Q: What does DFT-HSE06 give for tetragonal ZnGeAs2(101) grown on tetragonal CuInSe2(101), fit 2 (remark: this method missed its lab check)?
A: The Ev(ZnGeAs2) - Ev(CuInSe2) is 0.05 eV and the Ec(ZnGeAs2) - Ec(CuInSe2) is 0.36 eV.

Q: What does r2SCAN with HSE06 band edges give for ZrRu on In2AsP(001) (remark: this method failed its lab check)?
A: The n-type SBH is -0.07 eV and the p-type SBH is 0.82 eV.

Q: What does r2SCAN+rVV10 give for Fm-3m Ni(111) on R-3m GeSb2Te4(0001)?
A: The minimum interfacial distance is 2.57 Å and the interface dipole potential step ΔV is 0.54 eV.

Task: estimate the r2SCAN+rVV10 with HSE06 band edges result for cubic RuSi(110) grown on cubic GaAs(110).
Answer: Ev(RuSi) - Ev(GaAs) 0.59 eV and Ec(RuSi) - Ec(GaAs) -0.02 eV

Q: What does r2SCAN+rVV10 with HSE06 band edges give for orthorhombic Gd3NbO7(100) grown on cubic AlSb(110) (remark: 4f levels left out)?
A: The Ev(Gd3NbO7) - Ev(AlSb) is -3.46 eV and the Ec(Gd3NbO7) - Ec(AlSb) is -0.75 eV.

Task: estimate the r2SCAN+rVV10 result for cubic SrTiO3(110) grown on cubic La2Hf2O7(110).
Answer: work of separation 1.03 J/m², minimum interfacial distance 2.01 Å and interface dipole potential step ΔV 0.75 eV

Q: What does r2SCAN with hybrid band edges give for Si3Ge covered by a-Hf0.8Ge0.2O2 (remark: a learned potential made the glass; this method failed its lab check)?
A: The ΔEc (Hf0.8Ge0.2O2 relative to Si3Ge) is 1.816 eV and the ΔEv (hole barrier) is 3.338 eV.

Q: What does DFT-r2SCAN give for NbSi2 on BAs(001)?
A: The interfacial energy γ is 1.40 J/m².

Q: What does r2SCAN with hybrid band edges give for amorphous La0.6Sc0.4O1.5 on SiGe (remark: a learned potential made the glass; this method failed its lab check)?
A: The ΔEc (La0.6Sc0.4O1.5 relative to SiGe) is 2.209 eV and the ΔEv (hole barrier) is 2.282 eV.

Task: estimate the HSE06+SOC result for Si0.375Ge0.59375Sn0.03125/Si0.5625Ge0.4375 (substrate: Si0.5Ge0.5(001)).
Answer: Ec(Si0.5625Ge0.4375) - Ec(Si0.375Ge0.59375Sn0.03125) -0.131 eV, Ev(Si0.375Ge0.59375Sn0.03125) - Ev(Si0.5625Ge0.4375) 0.256 eV, calculated band gap of Si0.375Ge0.59375Sn0.03125 0.831 eV and calculated band gap of Si0.5625Ge0.4375 0.955 eV

Q: What does r2SCAN+rVV10 with HSE06 band edges give for the orthorhombic TiSi(110)/hexagonal K3Bi(10-11) interface (remark: this method failed a lab check: a barrier's change between two metals on one substrate)?
A: The n-type SBH is -0.39 eV.

Task: estimate the r2SCAN with HSE06 band edges result for Ti5Si3 on Si(001), with Pd segregation (remark: this method failed its lab check).
Answer: n-type SBH 0.48 eV and p-type SBH 0.64 eV

Q: What does r2SCAN+rVV10 with HSE06 band edges give for the C49 ZrSi2(001)/TiO2(100) [P4_2/mnm] interface (remark: this method failed a lab check: a barrier's change between two metals on one substrate)?
A: The n-type SBH is 0.47 eV and the p-type SBH is 2.91 eV.

Q: What does r2SCAN+rVV10 with HSE06 band edges give for tetragonal MgSiAs2(101) grown on tetragonal ZnGeAs2(101), fit 3 (remark: not checked against measurements)?
A: The Ev(MgSiAs2) - Ev(ZnGeAs2) is -0.63 eV and the Ec(MgSiAs2) - Ec(ZnGeAs2) is 0.10 eV.

Q: What does r2SCAN with hybrid band edges give for amorphous Sc0.9Hf0.1O1.55 on InP (remark: a learned potential made the glass; this method failed its lab check)?
A: The ΔEc (Sc0.9Hf0.1O1.55 relative to InP) is 2.581 eV and the ΔEv (hole barrier) is 1.937 eV.

Task: estimate the r2SCAN+rVV10 result for I4/mmm Pt2Si(101) on R-3c AlF3(01-12).
Answer: minimum interfacial distance 2.52 Å and interface dipole potential step ΔV -0.03 eV

Task: estimate the r2SCAN+rVV10 result for β-W(110) grown on monoclinic As2Se3(010).
Answer: minimum interfacial distance 2.47 Å and interface dipole potential step ΔV 0.21 eV

Q: What does r2SCAN+rVV10 give for cubic ZrO2(111) grown on hexagonal Co(0001) (remark: an idealized interface; this method failed its lab check)?
A: The inverse interfacial capacitance density at fixed ionic positions is -0.8 m²/F and the clamped-ion equivalent oxide thickness change ΔEOT is -0.3 Å.

Task: estimate the DFT-r2SCAN result for S in place of Si at the interface of TiSi(010) on Si(110) (1.59×10¹⁴ per cm²) (remark: the contact is strongly strained; an idealized interface; this method failed its lab check).
Answer: energy at the Si site in bulk TiSi relative to the main interface site 0.95 eV

Task: estimate the r2SCAN+rVV10 result for Fddd TiSi2(010) on Pnma TiSi(001).
Answer: work of separation 2.46 J/m², minimum interfacial distance 2.26 Å and work function difference (TiSi2 minus TiSi) 0.51 eV

Q: What does DFT-HSE06 give for tetragonal AgInS2(101) grown on tetragonal AgGaSe2(101) (remark: not checked against measurements)?
A: The Ev(AgInS2) - Ev(AgGaSe2) is -0.33 eV and the Ec(AgInS2) - Ec(AgGaSe2) is -0.27 eV.

Task: estimate the r2SCAN+rVV10 result for Pb(111) in contact with LiNbO3(11−20).
Answer: equilibrium interfacial distance d0 2.61 Å

Task: estimate the r2SCAN+rVV10 with HSE06 band edges result for rhombohedral RbLaS2(10-11) grown on tetragonal Bi2O2Se(103).
Answer: Ev(RbLaS2) - Ev(Bi2O2Se) -0.63 eV

Q: What does DFT-r2SCAN give for crystalline Cr3Mo/a-ZrO2 (remark: a learned potential made the glass)?
A: The vacuum work function of the electrode cleaved from the insulator is 4.704 eV and the work of separation with slabs frozen at the interface geometry is 3.167 J/m².